| Crystal | Case | Method | Remark | Result |
|---|---|---|---|---|
| gaseous Al(hfac) | name: (hexafluoroacetylacetonato)aluminium | ωB97M-V//ωB97X-D3(BJ) | not checked against measurements | vertical ionization energy 8.46 eV; adiabatic ionization energy 7.91 eV; vertical electron affinity 1.65 eV; adiabatic electron affinity 2.22 eV; anion vertical detachment energy 2.75 eV |
| a-In–Ga–Zn–O with cation ratio In:Ga:Zn = 3:1:1 | O atom (bonded to 2 In, 1 Ga and 1 Zn at 1.86 to 2.30 Å), quenched structure 3, no defects | HSE06 on r2SCAN geometries | such values missed their lab check; a learned potential made the glass | quadrupole coupling C_Q of ¹⁷O -2.54 MHz |
| amorphous InGaZnO4 cooled from the melt at 270 K/ps | Ga atom (neighbours O at 1.80, 1.81, 1.87 and 1.88 Å; nearest metal Zn at 2.91 Å; 2.34 Å from the defect) at interstitial H (charge +1; as a hydroxyl; nearest metals Ga at 2.3 Å, Ga at 2.7 Å, Zn at 2.7 Å, In at 2.8 Å and Zn at 3.0 Å) | HSE06 ΔSCF on r2SCAN geometries | not checked against measurements; a learned potential made the glass; without the cell's charged background, about 0.2 eV higher per unit of positive charge | core-level Ga 2p binding-energy shift (relative to its element's mean in the defect-free film) 0.44 eV |
| clean Co(0001) | reaction CoCp2 → Co(C5H5)* + C5H5* (CoCp2 = bis(cyclopentadienyl)cobalt) at a full inhibitor layer of aniline (bound by aniline → C6H6N* + ½ H2; 2.0 per nm²), less one molecule per cell,, A = 1.47 nm², P = 10 Pa | transition-state theory on r2SCAN+rVV10 | not checked against measurements; from a constrained structure, not a true saddle; with estimated vibrations | log10 of the net rate per site in s⁻¹, ignoring competing reactions (150 °C) 4.3; log10 of the net rate per site in s⁻¹, ignoring competing reactions (250 °C) 4.2; log10 of the net rate per site in s⁻¹, ignoring competing reactions (350 °C) 4.0 |
| gas-phase ion-pair formation e⁻ + SiMe2(SiH3) → SiMe2⁺ + SiH3⁻ + e⁻ | - | PBE0-D3(BJ)//ωB97X-D3(BJ) | not checked against measurements | thermochemical threshold energy at 0 K 8.71 eV |
| the gas-phase dissociative ionization e⁻ + HfCl4 → HfCl3 + Cl⁺ + 2 e⁻ | - | PBE0-D3(BJ)//ωB97X-D3(BJ) | not checked against measurements | thermochemical threshold energy at 0 K 18.15 eV |
| H2O on clean GaAs(110) | adsorbed as the whole molecule, 0.74 per square nanometre | RPA@PBEsol//r2SCAN+rVV10 | this method missed its lab check | adsorption energy (negative if bound) -0.77 eV |
| Ge(110) slab with H atoms on the remaining surface sites | band of the bend of SiH bonded to two Cl and Ge (the lower in wavenumber of 2 such; one mode per cell) at the reacting site after the step SiH2Cl2(g) → SiHCl2* + H* (at two bonded surface atoms (bare Ge and bare Ge)), slab model with a cell area of 1.4 nm² | rev-vdW-DF2 | the product may have lower forms | harmonic wavenumber 707 cm-1 |
| initially bare NiAl(110), after adsorbing 8.7 S per nm² | removal of one surface atom as Ni(g), 0.92 nm² cell | r2SCAN+rVV10 | not checked against measurements; a rebuilt layer, which a real surface needn't reach; an upper bound | removal energy (at the easiest site found, with any ligands taken from the surface) 5.22 eV |
| the gas-phase dissociation IrF2Cl2 → IrFCl2 + F | - | CCSD(T)//ωB97X-D3(BJ) | not checked against measurements | bond dissociation energy at 0 K 3.29 eV |
| gaseous Sc(OMe)3 | - | PBE0-D3(BJ) | - | Sc-O distance (centre to ligand) 1.870 Å; intrinsic atomic orbital charge on the central Sc 1.43 e; Bader charge on the central Sc 2.10 e |
| amorphous indium zinc oxide with an atomic In:Zn ratio of 2:1 | O atom (bonded to 1 In and 3 Zn at 1.94 to 2.25 Å), quenched structure 2, no defects | r2SCAN with semicore states | such values missed their lab check; a learned potential made the glass | quadrupole coupling C_Q of ¹⁷O 1.89 MHz |
| N_O in amorphous In-Ga-Zn-O (In:Ga:Zn = 4:1:1) | mean over 4 sites with 3 In around the replaced O | HSE06 | a learned potential made the glass; not checked against measurements, and a related check on crystals missed | transition level above valence band (+1/-1) 1.85 eV |
| the reaction MoON* → MoN* + O* on Mo/N-terminated β-Mo2N(001) | - | rev-vdW-DF2 | this method puts whole depositions too far uphill | reaction energy (each species adsorbed separately) 0.82 eV |
| single H2O inserted into amorphous In-Ga-Zn oxide (1:2:1 cation ratio) as an intact molecule or an OH pair | Fermi level at the conduction band minimum, against water vapour | HSE06 | a learned potential made the glass; not checked against measurements, and a related check on crystals missed; without dispersion | standard deviation over sites beside voids of the formation energy (charge 0, as two hydroxyls) 0.27 eV; standard deviation over sites beside voids of the formation energy (charge 0, as a whole molecule) 0.20 eV |
| 7.6×10²⁰ cm⁻³ N-doped SiC (polytype 3C, F-43m, Si-site dopant fraction 1.56%) | neutral impurities periodically arranged on sites of 3m symmetry, undoped crystal's r2SCAN cell dimensions, no spin-orbit interaction | r²SCAN | not checked against measurements; one dopant per cell can't show mixed charge states | number of free carriers per dopant in the host's bands 0.00 |